- BaCaMgWN₄ (No. 14): DFT (r2SCAN) net magnetic moment 0.00 μB/atom
- HoNiZnSi₂ (No. 119): phonons alone in r2SCAN, at 300 K mean free path of electrons at 300 K 17.0 nm
- CuBe₂AlTe₄ (No. 82): DFT (r2SCAN) density 5.16 g/cm³, energy above competing phases 12 meV/atom, cohesive energy 3.45 eV/atom
- BAs (P63mc), carriers: holes: PBEsol, with HSE06's band energies acoustic phonons' share of the holes' resistance, to the nearest 5% 40 %, holes' density-of-states mass on HSE06's bands 0.37 mₑ